First-principles data

formula	space group	system	method	remark	equilibrium activation energy for diffusion by the C vacancy mechanism, relative to its most stable site (Ta-rich limit) [eV]	equilibrium activation energy Q for diffusion via C vacancies in the C-rich limit, measured from its lowest-energy site [eV]
CTa	Fm-3m, no. 225	Si impurity, element-rich limits at μi = μi(pure element) or where a vacancy formation energy reaches zero, other compounds neglected	r²SCAN	this method missed its lab check	3.94	5.83